First-principles data

With HSE06 on r2SCAN geometries (VASP), we obtain for Tl on Al's site at the intrinsic stacking fault on (111) in AlN in F-43m (charge 0, relative to its site in the bulk) (remark: not checked against measurements) a relative energy of the site with local hexagonal stacking 0.3 Å from the fault midplane on the cation-face side of 0.261 eV, an E_site (hexagonal stacking, 2.2 Å from the fault midplane toward the anion face) of 0.095 eV and a site energy at 4.7 Å from the fault center toward the anion face (cubic stacking) of -0.004 eV. Calculations on a Ti atom (bonded to 4 Cl, and to O of the surface) of intact adsorbed TiCl4 on non-crystalline Al2O3 carrying 7.2 fluorine atoms per nm² of surface (0.90 nm⁻² coverage) with r2SCAN on r2SCAN+rVV10 geometries (remark: one small patch, and a learned potential made the glass; the surface is metastable, as it has a lower form; partly dissociated, with a bond stretched by over 18%; a bond of the surface opens) yield an atoms-in-molecules (AIM) charge on Ti in the ground state of 2.08 e. Calculations on the etch step (*Ge)2SiF2 → the surface without it + SiF2(g) (SiF2 leaving; once the site has reacted with 1 F2) on Si0.5Ge0.5(100)-(2×1), with one F on each dimer atom (one Si at the site coordinated before the step to F at 1.58 and 1.59 Å and Ge at 2.37 and 2.37 Å, 1.22 nm² simulation cell) with HSE06-D3(BJ)//r2SCAN+rVV10 (remark: r2SCAN+rVV10 missed its lab check on desorption; one random arrangement of the alloy) yield a reaction energy including product desorption of 2.88 eV. Calculations on the (V_O–Al_Ti) defect complex in anatase (TiO2) (charge +2, spin 1/2, about C1 symmetry, nucleus: O with 3 Ti at 2.05 to 2.23 Å, with the most spin) with r2SCAN on HSE06 geometries (remark: the defect's images may have set the spin's place; in a test radical the isotropic part was over 25% off the all-electron value) yield an isotropic hyperfine parameter a for ¹⁷O of -96.9 MHz and a ¹⁷O dipolar hyperfine coupling T (A∥ = a_iso + 2T) of -120 MHz. With r2SCAN-D4//ωB97X-D3(BJ), we obtain for the electron-impact fragmentation of LaHCl2 gas into the cation LaHCl⁺ and the atomic anion Cl⁻ (remark: not checked against measurements) a minimum energy thermochemically required for the reaction at 0 K of 7.53 eV. Calculations on the product complex of the gas-phase abstraction NbBr5 + SiCl3 → NbBr4 + SiBrCl3 (doublet) with r2SCAN-D4//ωB97X-D3(BJ) (remark: not checked against measurements) yield a 298 K enthalpy referenced to the isolated reactants of -116.7 kJ mol⁻¹. With PBEsol on HSE06 geometries, we obtain for B on Si's site next to interstitial O in 4H-SiC in P63mc (4H polytype, charge 0, spin 1/2, on the hexagonal site of Si, about C1 symmetry, nucleus: Si with 4 C at 1.82 to 1.89 Å, 1.82 Å from the atom with the most spin, mean of 2 alike) (remark: the isotropic part lacks core polarization) a ²⁹Si isotropic hyperfine coupling constant of 23.7 MHz and an anisotropic ²⁹Si hyperfine constant b (A∥ = a + 2b) of 0.52 MHz. With r2SCAN+rVV10//rev-vdW-DF2, we obtain for OSiO* → SiO* + O* on the Si-terminated NbSi2(10-12) surface (remark: the same calculation in rev-vdW-DF2 missed its lab check; the surface itself rearranges; the barrier may be too low, as DFT didn't follow the whole path) an activation barrier relative to the adsorbed reactant of 0.74 eV. With DD-PBE0, we obtain for O-vacancy defect in an a-In-Ga-O film composition of In:Ga = 2:1 (atomic) (mean across samples, EF at CBM, reservoir ½O2) (remark: a learned potential made the glass; not checked against measurements) a ΔEf(min) + ΔEm(long-range) for charge state +2 of 3.35 eV. With RPBE + harmonic transition-state theory on rescaled r2SCAN geometries and vibrations, we obtain for O migration by the interstitial mechanism in Ag in Fm-3m (under 1 bar each of H2O and H2, as if the solution stayed dilute and no compound formed) (remark: the same calculation in r2SCAN missed its lab check on diffusivities) a log₁₀ of the permeability Φ (atoms m⁻¹ s⁻¹) at 100 °C of -21.1, a log₁₀ of the permeability Φ (atoms m⁻¹ s⁻¹) at 400 °C of -2.4 and a log₁₀ of the permeability Φ (atoms m⁻¹ s⁻¹) at 800 °C of 6.3. Calculations on wurtzite Al0.67Sc0.33N doped with 8.33% Y on the cation sites ((0001) thin film, in-plane biaxial strain -2%, one Al28Sc16Y4N48 quasirandom supercell, homogeneous ferroelectric switching along the path through the planar h-BN-like configuration) with r2SCAN+rVV10 (remark: not checked against measurements) yield a ΔEsw (switching barrier) of 349.7 meV per formula unit and an energy offset of the reversed-polarization state from the starting state, without dopant migration of 6.3 meV per formula unit. With r2SCAN on r2SCAN+rVV10 geometries, we obtain for the reaction Si-N + HCl → Si-Cl + H-N of one molecule with one Si-N bond in Si3N4 (amorphous) (for cleavage of one 1.66 Å bond chosen for its low final-state energy, with attack on Si bound to 4 N and the leaving N bridging 3 Si at 113° and 121° to the cleaved bond) (remark: the same calculation in r2SCAN+rVV10 missed its lab check on reaction energies; a learned potential made the glass; other bonds change too; the molecule splits at another bond first; the attacked bond doesn't fully break) a reaction energy relative to the gas-phase molecule and the pristine glass (negative = exothermic) of 0.27 eV. With ωB97X-D3(BJ), we obtain for gaseous GeHMeCl2⁻ (doublet, anion of: dichloro(methyl)germane) a net atomic charge of germanium in the Hirshfeld scheme of 0.14 e, a Hirshfeld (stockholder) charge of the terminal H directly attached to the central Ge of -0.10 e, a Hirshfeld charge of the methyl ligand of -0.18 e, a Hirshfeld charge on each Cl atom of -0.43 e, a Hirshfeld ρs(Ge) of 0.58 and a Hirshfeld ρs of the terminal H at the central Ge of 0.05. With hybrid DFT (HSE06), we obtain for Ge on Ga's site next to interstitial F in wurtzite GaN in P63mc (in its lowest form at each charge) (remark: not checked against measurements) a formation energy change ΔE_form of the defect in charge state 0 for a -1.5% hydrostatic change in cell volume of 124 meV, a formation energy change ΔE_form of the defect in charge state 0 for a +1.5% hydrostatic change in cell volume of -118 meV, a formation energy at -2% (001) biaxial strain relative to the unstrained crystal, q = 0 of 266 meV, a formation energy at +2% (001) biaxial strain relative to the unstrained crystal, q = 0 of -243 meV, a ΔE_form (-1% strain, uniaxial stress ∥ [100], q = 0, most stable orientation) of 41 meV and a ΔE_form (+1% strain, uniaxial stress ∥ [100], q = 0, most stable orientation) of -43 meV. Calculations on F_i in a-InGaZnO4 (at a site where it rests at charge -1 as a fluoride ion, with F bonded to Ga at 2.02 Å, In at 2.22 Å, Zn at 2.29 Å, Fermi level at the conduction band minimum, against ½F2) with DD-PBE0 (remark: a learned potential made the glass; not checked against measurements; one site in one model) yield a formation energy of the defect in the -1 charge state of -3.15 eV. With DFT (r2SCAN), we obtain for polar Pca2₁ Hf0.5Zr0.5O2 containing Fe on 12.5% of cation sites together with compensating O-site vacancies on 3.12% of O sites (σ = 0, single SQS configuration, Hf14Zr14Fe4O62) (remark: not checked against measurements) a calculated bandgap (counting any defect levels) of 1.71 eV.